DFT results

compound & system & method & remark & harmonic wavenumber [cm-1] & harmonic wavenumber with D in place of H [cm-1] \\
\hline
hydroxylated α-cristobalite SiO2(101) (single silanols, 4.9 OH/nm²) & band of the Si-O stretch of OH bonded to Si (mixed with the motion of the slab's own bonds; the higher in wavenumber of 2 such; one mode per cell) at the reacting site before the step O-HfCl3* + O → O-HfOCl2* + Cl (earlier: HfCl4 binds at O-H and loses Cl as HCl), simulation cell of 1.6 nm² & r2SCAN+rVV10 & such values missed their lab check in r2SCAN+rVV10 & 990 & 965 \\